Computed values

formula & symmetry & method & result & experimental value \\
\hline
rhombohedral Sr-Ca-Bi compound SrCa$_{8}$Bi$_{6}$ & R$\bar{3}$ & r2SCAN+rVV10 & volume 36.0 Å³/atom & - \\
Mg2SiO4 & Cmc21 & GW (G0W0@r2SCAN) & calculated least direct gap 8.33 eV; quasiparticle weight at valence top 0.82; quasiparticle weight at conduction bottom 0.86 & Mg2SiO4 (forsterite, Pnma): band gap 8.4 eV (single crystal) \\
CaAuBi2 & P4/nmm & r2SCAN+rVV10 & reflectance (450 nm) 57 %; reflectance (550 nm) 62 %; reflectance (633 nm) 59 %; reflectance (650 nm) 59 % & - \\
monoclinic chromium niobium sulfide (CrNbS$_{4}$) & P2/m & r2SCAN+rVV10 & states at the Fermi level 0.12 per eV per atom & - \\
hexagonal potassium strontium aluminum phosphide (K$_{3}$Sr$_{3}$AlP$_{4}$) & P6$_{3}$mc & HSE06 & calculated least direct gap 1.81 eV; calculated band gap with spin-orbit coupling 1.80 eV & - \\
hexagonal scandium ruthenium aluminum germanide (Sc$_{3}$RuAl$_{3}$Ge$_{2}$) & P$\bar{6}$2m & r²SCAN & mean interband ε2 from 800 to 2500 nm 20 & - \\
Li2PuAlH8 & P-1 & r²SCAN & magnetic moment 0.00 μB/atom & - \\
tetragonal Sc-Ni-Al compound ScNi$_{2}$Al$_{2}$ & P4/nmm & r²SCAN & mean Bader basin volume (Sc) 11.6 Å³; mean Bader basin volume (Ni) 23.0 Å³; mean Bader basin volume (Al) 8.7 Å³ & - \\